Crystal, Symmetry, Theory, Result
C₇H₁₀N₂O, "Pca2₁, #29", r2SCAN+rVV10, "electrons per atom (filled shells, C 2p) 2.8; band centre from the valence band top (filled shells, C 2p) -5.52 eV; electrons per atom (filled shells, H 1s) 0.7; band centre from the valence band top (filled shells, H 1s) -6.26 eV; electrons per atom (filled shells, O 2p) 4.8; band centre from the valence band top (filled shells, O 2p) -4.03 eV"
delafossite AgLuO₂, -, r2SCAN, "electrons per atom (filled shells, Ag 4d) 9.7; band centre from the valence band top (filled shells, Ag 4d) -2.68 eV; electrons per atom (filled shells, Lu 5d) 1.2; band centre from the valence band top (filled shells, Lu 5d) -3.23 eV; electrons per atom (filled shells, Lu 4f) 14; band centre from the valence band top (filled shells, Lu 4f) -2.20 eV"
CrB₂F₈, "C2/m, #12", r2SCAN+U+rVV10, "electrons per atom (filled shells, Cr 3d) 4.2; band centre from the valence band top (filled shells, Cr 3d) -1.34 eV; electrons per atom (filled shells, B 2p) 0.8; band centre from the valence band top (filled shells, B 2p) -8.12 eV; electrons per atom (filled shells, F 2p) 5.5; band centre from the valence band top (filled shells, F 2p) -5.91 eV"
Pb₂CaSrCl₈, "P2/m, #10", r2SCAN+rVV10, "electrons per atom (filled shells, Pb 6s) 2.0; band centre from the valence band top (filled shells, Pb 6s) -5.81 eV; electrons per atom (filled shells, Pb 6p) 1.2; electrons per atom (filled shells, Cl 3p) 5.6; band centre from the valence band top (filled shells, Cl 3p) -1.80 eV"
Al₂Ir₂Mn₂TiHf, "P-4m2, #115", r2SCAN, "electrons per atom (filled shells, Hf 5d) 3.2; band centre from the valence band top (filled shells, Hf 5d) -3.16 eV; electrons per atom (filled shells, Ti 3d) 2.9; band centre from the valence band top (filled shells, Ti 3d) -2.38 eV; electrons per atom (filled shells, Mn 3d) 5.6; band centre from the valence band top (filled shells, Mn 3d) -3.12 eV"
LiVO(AsO4), Pnma, r2SCAN+U, "electrons per atom (filled shells, V 3d) 3.0; band centre from the valence band top (filled shells, V 3d) -3.43 eV; electrons per atom (filled shells, As 4s) 0.5; band centre from the valence band top (filled shells, As 4s) -9.91 eV; electrons per atom (filled shells, As 4p) 1.2; band centre from the valence band top (filled shells, As 4p) -6.20 eV"
C5H4CuN3O, Pnma, r2SCAN+rVV10, "electrons per atom (filled shells, N 2p) 3.5; band centre from the valence band top (filled shells, N 2p) -5.54 eV; electrons per atom (filled shells, H 1s) 0.6; band centre from the valence band top (filled shells, H 1s) -7.49 eV"
C₈H₈Cd₂N₁₆, "P2₁/c, #14", r2SCAN+rVV10, "electrons per atom (filled shells, H 1s) 0.6; band centre from the valence band top (filled shells, H 1s) -7.23 eV"
Cu₂Pd, "C2/m, #12", r2SCAN, "electrons per atom (filled shells, Pd 4d) 9.5; band centre from the Fermi level (filled shells, Pd 4d) -2.84 eV; electrons per atom (filled shells, Cu 3d) 9.8; band centre from the Fermi level (filled shells, Cu 3d) -2.43 eV"
In₃Pd₁₂Ti, "P4/mmm, #123", r2SCAN, "electrons per atom (filled shells, Ti 3d) 2.6; band centre from the Fermi level (filled shells, Ti 3d) -2.44 eV; electrons per atom (filled shells, Pd 4d) 9.3; band centre from the Fermi level (filled shells, Pd 4d) -2.62 eV; electrons per atom (filled shells, In 5s) 1.1; band centre from the Fermi level (filled shells, In 5s) -5.80 eV"
CrSbSe4, C2/m, r2SCAN+rVV10, "electrons per atom (filled shells, Cr 3d) 4.7; band centre from the Fermi level (filled shells, Cr 3d) -1.89 eV; electrons per atom (filled shells, Sb 5s) 1.6; band centre from the Fermi level (filled shells, Sb 5s) -9.83 eV; electrons per atom (filled shells, Sb 5p) 2.6; electrons per atom (filled shells, Se 4p) 4.4"
PbBaRb₂Sb₂, "Pmc2₁, #26", r2SCAN+rVV10, "electrons per atom (filled shells, Rb 4p) 6.0; band centre from the valence band top (filled shells, Rb 4p) -12.60 eV; electrons per atom (filled shells, Ba 5p) 6.0; band centre from the valence band top (filled shells, Ba 5p) -13.66 eV; electrons per atom (filled shells, Pb 6s) 1.8; band centre from the valence band top (filled shells, Pb 6s) -8.42 eV"
CuLaGe, "P-6m2, #187", r2SCAN, "electrons per atom (filled shells, Ge 4s) 1.4; band centre from the Fermi level (filled shells, Ge 4s) -8.46 eV; electrons per atom (filled shells, Ge 4p) 3.3; band centre from the Fermi level (filled shells, Ge 4p) -2.16 eV"
Ir₉Co₄Nb₁₁, "Cmmm, #65", r2SCAN, "electrons per atom (filled shells, Nb 4d) 4.2; band centre from the Fermi level (filled shells, Nb 4d) -3.03 eV; electrons per atom (filled shells, Co 3d) 7.8; band centre from the Fermi level (filled shells, Co 3d) -2.31 eV; electrons per atom (filled shells, Ir 5d) 7.9; band centre from the Fermi level (filled shells, Ir 5d) -3.46 eV"
YbBaAsBr, "R3m, #160", r2SCAN+rVV10, "electrons per atom (filled shells, Ba 5p) 5.9; band centre from the Fermi level (filled shells, Ba 5p) -14.29 eV; electrons per atom (filled shells, Yb 5d) 1.4; electrons per atom (filled shells, Yb 4f) 13.6; band centre from the Fermi level (filled shells, Yb 4f) -0.13 eV; electrons per atom (filled shells, As 4s) 1.6"
In₂Y₆N, "Fm-3m, #225", r2SCAN, "electrons per atom (filled shells, N 2p) 4.1; band centre from the Fermi level (filled shells, N 2p) -4.45 eV"
Pb₃O₄BF, "Pbcm, #57", r2SCAN+rVV10, "electrons per atom (filled shells, O 2p) 4.9; band centre from the valence band top (filled shells, O 2p) -3.02 eV; electrons per atom (filled shells, F 2p) 5.6; band centre from the valence band top (filled shells, F 2p) -3.27 eV"
Zn₂AgSr₃Ba₃, "P-62m, #189", r2SCAN, "electrons per atom (filled shells, Ba 5p) 6.0; band centre from the Fermi level (filled shells, Ba 5p) -14.48 eV; electrons per atom (filled shells, Ag 4d) 9.9; band centre from the Fermi level (filled shells, Ag 4d) -4.77 eV; electrons per atom (filled shells, Zn 3d) 10; band centre from the Fermi level (filled shells, Zn 3d) -7.18 eV"
C₈H₂₄Cl₂N₂O, "C2/c, #15", r2SCAN+rVV10, "electrons per atom (filled shells, N 2p) 4.0; band centre from the valence band top (filled shells, N 2p) -6.84 eV; electrons per atom (filled shells, Cl 3p) 5.7; band centre from the valence band top (filled shells, Cl 3p) -0.37 eV"
ZnSiTeO6, P-31c, r2SCAN, "electrons per atom (filled shells, Zn 3d) 10; band centre from the valence band top (filled shells, Zn 3d) -3.78 eV; electrons per atom (filled shells, Si 3p) 0.8; band centre from the valence band top (filled shells, Si 3p) -4.85 eV; electrons per atom (filled shells, Te 5s) 0.7; band centre from the valence band top (filled shells, Te 5s) -9.69 eV"
ReK₃O₅, "P3₁21, #152", r2SCAN, "electrons per atom (filled shells, K 3p) 6.0; band centre from the valence band top (filled shells, K 3p) -11.69 eV; electrons per atom (filled shells, Re 5d) 3.9; band centre from the valence band top (filled shells, Re 5d) -4.51 eV; electrons per atom (filled shells, O 2p) 4.9; band centre from the valence band top (filled shells, O 2p) -1.93 eV"
TlSn2VBr8, P-1, r2SCAN+U+rVV10, "electrons per atom (filled shells, V 3d) 3.5; band centre from the valence band top (filled shells, V 3d) -1.88 eV; electrons per atom (filled shells, Br 4p) 5.4; band centre from the valence band top (filled shells, Br 4p) -2.18 eV"
CuFeZrHf, "F-43m, #216", r2SCAN, "electrons per atom (filled shells, Hf 5d) 3.1; band centre from the Fermi level (filled shells, Hf 5d) -2.17 eV; electrons per atom (filled shells, Zr 4d) 3.2; band centre from the Fermi level (filled shells, Zr 4d) -2.18 eV; electrons per atom (filled shells, Fe 3d) 6.9; band centre from the Fermi level (filled shells, Fe 3d) -1.66 eV"
Ti2PTe2, R-3m, r2SCAN+rVV10, "electrons per atom (filled shells, Te 5p) 4.3; band centre from the Fermi level (filled shells, Te 5p) -2.71 eV"
Fe₃Y₂Ge₅, "Ibam, #72", r2SCAN, "electrons per atom (filled shells, Y 4d) 2.2; band centre from the Fermi level (filled shells, Y 4d) -2.95 eV; electrons per atom (filled shells, Fe 3d) 6.9; band centre from the Fermi level (filled shells, Fe 3d) -2.27 eV; electrons per atom (filled shells, Ge 4s) 1.4; band centre from the Fermi level (filled shells, Ge 4s) -9.14 eV"
Cu₂La₅, "C2/c, #15", r2SCAN, "electrons per atom (filled shells, La 5d) 2.3; band centre from the Fermi level (filled shells, La 5d) -1.22 eV; electrons per atom (filled shells, La 4f) 0.1; band centre from the Fermi level (filled shells, La 4f) -1.07 eV; electrons per atom (filled shells, Cu 3d) 9.6; band centre from the Fermi level (filled shells, Cu 3d) -3.36 eV"
KY2AuTe4, Cmcm, r2SCAN+rVV10, "electrons per atom (filled shells, K 3p) 6.0; band centre from the valence band top (filled shells, K 3p) -14.18 eV; electrons per atom (filled shells, Y 4d) 1.9; electrons per atom (filled shells, Au 5d) 9.8; band centre from the valence band top (filled shells, Au 5d) -4.29 eV; electrons per atom (filled shells, Te 5s) 1.7"
InNi₂Ba, "P6₃/mmc, #194", r2SCAN, "electrons per atom (filled shells, Ba 5p) 6.0; band centre from the Fermi level (filled shells, Ba 5p) -13.91 eV; electrons per atom (filled shells, Ni 3d) 9.0; band centre from the Fermi level (filled shells, Ni 3d) -1.50 eV; electrons per atom (filled shells, In 5s) 1.4; band centre from the Fermi level (filled shells, In 5s) -6.13 eV"
PaBi₃Tl₃S₈, "R-3m, #166", r2SCAN+rVV10, "electrons per atom (filled shells, Tl 6s) 1.9; band centre from the valence band top (filled shells, Tl 6s) -5.57 eV; electrons per atom (filled shells, Tl 6p) 0.9; electrons per atom (filled shells, Bi 6s) 2.0; band centre from the valence band top (filled shells, Bi 6s) -11.28 eV; electrons per atom (filled shells, Bi 6p) 2.1"
ZrLa₃Rb₃Se₈, "R-3m, #166", r2SCAN+rVV10, "electrons per atom (filled shells, Rb 4p) 6.0; band centre from the valence band top (filled shells, Rb 4p) -10.19 eV; electrons per atom (filled shells, La 5d) 1.7; electrons per atom (filled shells, La 4f) 0.2; band centre from the valence band top (filled shells, La 4f) -0.73 eV; electrons per atom (filled shells, Zr 4d) 2.5"
SnYCa₂O, "P4/mmm, #123", r2SCAN, "electrons per atom (filled shells, Y 4d) 2.2; band centre from the Fermi level (filled shells, Y 4d) -2.77 eV; electrons per atom (filled shells, Sn 5s) 1.5; band centre from the Fermi level (filled shells, Sn 5s) -8.12 eV; electrons per atom (filled shells, Sn 5p) 3.9; band centre from the Fermi level (filled shells, Sn 5p) -2.70 eV"
ordered W₀.₂₅Mo₀.₇₅, "R-3m, #166", r2SCAN, "electrons per atom (filled shells, W 5d) 4.8; band centre from the Fermi level (filled shells, W 5d) -3.09 eV; electrons per atom (filled shells, Mo 4d) 5.2; band centre from the Fermi level (filled shells, Mo 4d) -3.03 eV"